First-principles data

When rhombohedral NpO₂F₂ (space group R3̄m) (+3% uniaxial deformation along [112̄0], cell otherwise fixed) is calculated with rVV10, the average nearest-neighbour interatomic distance is 2.040 Å, the shortest center-to-vertex distance in the O coordination polyhedron is 1.773 Å and the largest O–ligand distance in the first coordination shell is 1.773 Å.
When anti-ThCr2Si2-type Gd₂BiO₂ (sheared by +3% between the [100] and [001] axes) is calculated with GGA-PBEsol, the average nearest-neighbour interatomic distance is 2.489 Å, the shortest center-to-vertex distance in the Bi coordination polyhedron is 3.483 Å and the largest Bi–ligand distance in the first coordination shell is 3.940 Å.
When monoclinic SO₃ (space group P2₁/c) (sheared by +2.25% between the [001] and [010] axes) is calculated with r²SCAN+D3(BJ), the average nearest-neighbour interatomic distance is 1.458 Å, the shortest center-to-vertex distance in the O coordination polyhedron is 1.401 Å and the largest O–ligand distance in the first coordination shell is 1.630 Å.
We ran HSE on orthorhombic BaTiO₃ (space group Amm2) (sheared by +3% between the [010] and [100] axes) and found that its average nearest-neighbour interatomic distance is 2.045 Å, its shortest center-to-vertex distance in the Ba coordination polyhedron is 2.750 Å and its largest Ba–ligand distance in the first coordination shell is 2.995 Å.
When monoclinic CsVAs₂O₇ (space group C2) (under biaxial strain of +4.5% in the (010) plane, other dimensions fixed) is calculated with r²SCAN, the average nearest-neighbour interatomic distance is 1.857 Å, the shortest center-to-vertex distance in the V coordination polyhedron is 2.004 Å and the largest V–ligand distance in the first coordination shell is 2.168 Å.
We ran r²SCAN on hexagonal Au₂In (space group P6₃/mmc) and found that its average nearest-neighbour interatomic distance is 2.807 Å, its a-axis lattice constant is 4.801 Å, its lattice parameter c is 5.752 Å and its ⟨d_NN⟩ (In site, 11-fold coordination) is 2.982 Å.
When rhombohedral HgGa₄As₄Se (space group R3m) (+3.6% uniaxial deformation along [11̄00], cell otherwise fixed) is calculated with HSE, the average nearest-neighbour interatomic distance is 2.480 Å, the shortest center-to-vertex distance in the Hg coordination polyhedron is 2.568 Å and the largest Hg–ligand distance in the first coordination shell is 2.706 Å.
When monoclinic SrMnCl₄ (space group P2/m) (lattice parameters set to CaMnCl₄ values) is calculated with r²SCAN+rVV10, the average nearest-neighbour interatomic distance is 2.581 Å and the ⟨d_NN⟩ (Sr site, 6-fold coordination) is 2.815 Å.
When delafossite YCuO2 (space group R-3m) (+2.4% biaxial strain in the (10-10) plane, other dimensions held) is calculated with HSE, the average nearest-neighbour interatomic distance is 1.971 Å, the shortest center-to-vertex distance in the O coordination polyhedron is 1.862 Å and the largest O–ligand distance in the first coordination shell is 1.862 Å.
When hexagonal InGaO₃ (sheared by +1.12% between the [112̄0] and [0001] axes) is calculated with HSE, the average nearest-neighbour interatomic distance is 1.989 Å, the shortest center-to-vertex distance in the Ga coordination polyhedron is 1.918 Å and the largest Ga–ligand distance in the first coordination shell is 1.965 Å.
When Pt2NiSi3 (space group R3m) (-3% biaxial strain in the (11-20) plane, other dimensions held) is calculated with r²SCAN, the average nearest-neighbour interatomic distance is 2.336 Å, the shortest center-to-vertex distance in the Pt coordination polyhedron is 2.306 Å and the largest Pt–ligand distance in the first coordination shell is 2.616 Å.
When HgMg2S2Te (space group P3m1) (+1% uniaxial strain along [0001], other dimensions held) is calculated with r²SCAN, the average nearest-neighbour interatomic distance is 2.539 Å, the shortest center-to-vertex distance in the Te coordination polyhedron is 2.716 Å and the largest Te–ligand distance in the first coordination shell is 2.856 Å.
When a nanosheet of SnS (lattice parameters set to SnSe values) is calculated with GGA-PBEsol, the average nearest-neighbour interatomic distance is 2.548 Å, the thickness d from the bottommost to the topmost atom is 2.718 Å and the ⟨d_NN⟩ (S site, 5-fold coordination) is 2.921 Å.
When VNiSi (space group Pnma) (+1.5% shear strain between [001] and [100]) is calculated with r²SCAN, the average nearest-neighbour interatomic distance is 2.330 Å, the shortest center-to-vertex distance in the V coordination polyhedron is 2.498 Å and the largest V–ligand distance in the first coordination shell is 3.247 Å.
When tetragonal NaAlSe₂ (space group I4̄2d) (lattice parameters set to AgAlSe₂ values) is calculated with GGA-PBEsol, the average nearest-neighbour interatomic distance is 2.431 Å and the ⟨d_NN⟩ (Na site, 4-fold coordination) is 2.678 Å.
When hexagonal ordered Zr₁.₅Ti₁.₅Ga (space group P6̄m2) (lattice parameters set to Zr₃Ti₃Sn₂ values) is calculated with r²SCAN, the average nearest-neighbour interatomic distance is 2.975 Å and the ⟨d_NN⟩ (Ga site, 12-fold coordination) is 3.041 Å.